Calculated properties

Q: What does DFT (r2SCAN) give for Ba6Ti4Nb4O19 in Amm2?
A: The incompressibility is 132 GPa.

Q: What does DFT (r2SCAN) give for Zr36ReAl17C18 in Amm2?
A: The cell volume per atom is 17.4 Å^3/atom.

Q: What does DFT (r2SCAN) give for MgNiIr5CdB2 in Cmmm?
A: The incompressibility is 239 GPa.

Task: estimate the HSE06, as a correction to r²SCAN+rVV10 result for a (1 0 0)-oriented Ac4GaN5 surface in Cmc2_1 (against: water) (remark: about 0.8 eV more on a face of like energy).
Answer: ionisation energy calculated with HSE06 2.68 eV and electron affinity (EA) from the HSE06 hybrid functional 1.14 eV

Task: estimate the r²SCAN+rVV10 result for Hf6Ge7Se7 in Amm2.
Answer: theoretical band gap 0.00 eV

Task: estimate the DFT (r2SCAN) result for a (2 0 -1)-oriented CuMg2ScSe4 surface in Cm (remark: may be polar).
Answer: specific surface energy 0.36 J/m2

When AgInSe2 (I-42d) is measured, the band gap is 1.2 eV. When AgInSe2 (chalcopyrite, I-42d) is measured, the band gap is 1.24 eV (direct) and the density is 5.81 g/cm³ (X-ray).
Task: estimate the r²SCANh result for CuAu-ordered silver indium diselenide.
Answer: theoretical minimum vertical gap between the valence and conduction bands 0.74 eV, theoretical band gap with SOC 0.67 eV, ρ_calc 5.66 g cm⁻³ and E_compound − E_competing phases 12 meV/atom

Q: What does r²SCAN+rVV10 give for PtZnGe in F-43m?
A: The modulus of rigidity is 16 GPa and the Young's modulus (Y) is 46 GPa.

Task: estimate the DFT (r2SCAN) result for ZnCo2N2 in P-3m1.
Answer: formation energy 0.27 eV/atom

Q: What does DFT (r2SCAN) give for a (11-20)-oriented Fe6AlGe surface in P-6m2?
A: The specific surface energy is 1.97 J/m2.

Task: estimate the SCAN result for H_i in LuAP (LuAlO3) in Pnma (remark: in a cell of 20 atoms).
Answer: E_b of one added H atom -3.54 eV and volume occupied by a single inserted H atom 3.1 Å3

Task: estimate the r²SCAN, against HSE06's band edges result for Li_Zn in CdZn3O4 in P3m1.
Answer: energy separation between the deepest defect level and the nearest band edge 0.17 eV and acceptor level above the VBM 0.17 eV

Q: What does DFT (r2SCAN) give for a (1 0 -1)-oriented Zn5Ga16Sn3Sb24 surface in P2?
A: The specific surface energy is 0.64 J/m2.

Q: What does r²SCAN+rVV10 give for CuHgZnAlTe4 in Pc?
A: The formation energy is -0.37 eV/atom.

Task: estimate the r²SCAN+rVV10 result for CsLa2CuTeSe3 in Cmcm.
Answer: formation energy -1.75 eV/atom

Task: estimate the DFT (r2SCAN) result for Cu2Ni2Te5Se in Pmmn.
Answer: ρ_calc 6.91 g cm⁻³, E_compound − E_competing phases 82 meV/atom, atomization energy per atom 3.21 eV/atom and electronic density of states at the Fermi level N(E_F) 0.37 per eV per atom